DFT results

HSE06 at r2SCAN's lattice predicts that an Y–H defect pair (Y(Ge)–H(i)) in alpha-quartz GeO2 (charge state 0, C1 symmetry) has a bond length H-O (at the defect, 72-site cell, one k-point) of 0.982 Å and a distance H···O (to the nearest acceptor that the defect's H faces, 72-site cell, one k-point) of 1.93 Å.
PBEsol at r2SCAN's lattice predicts that Ga on Sn's site next to interstitial H in rutile SnO2 (P42/mnm) (charge 0, Cs symmetry) has a bond length H-O (at the defect) of 1.004 Å and a distance H···O (to the nearest acceptor that the defect's H faces) of 2.018 Å.
DFT (r2SCAN) gives a Mg–H defect pair (Mg(Hf)–H(i)) in HfO2 (Pca21) (charge state -1, C1 symmetry) a bond length H-O (at the defect) of 0.970 Å, a distance H···O (to the nearest acceptor that the defect's H faces) of 2.075 Å and a net spin moment of 0 μB.
PBEsol at r2SCAN's lattice gives a Sr–H defect pair (Sr(La)–H(i)) in hexagonal La2O3 (charge state 0, C1 symmetry) a bond length H-O (at the defect) of 0.993 Å and a distance H···O (to the nearest acceptor that the defect's H faces) of 1.961 Å.